DFT results

Calculations on Ti2CaO5 (Pmmn) with HSE06, on the structure from r²SCAN+rVV10 yield an ε_∞ (HSE06) of 3.78.